First-principles data

PBEsol run on CsRbPdIBr5 (space group Imm2), +1.5% shear strain between [010] and [100] finished: E_strained − E_unstrained = 0.152 meV atom⁻¹, τ = 0.100 GPa
PBE run on Sc (space group #225) finished: density of electronic states g(E) within roughly 0.2 eV on either side of the Fermi level = 1.856 states/eV per atom, mean Fermi velocity ⟨vF⟩ = 2.666 10⁵ m/s
PBE run on LuMn4As2 (space group #136) finished: ΔHf = -0.40 eV per atom
PBEsol run on ordered AlP0.5Sb0.5 (space group #156), uniaxial strain ε = -1% along [11-20] finished: E_strained − E_unstrained = 0.761 meV atom⁻¹, applied uniaxial stress (σ > 0 for tension) = -0.971 GPa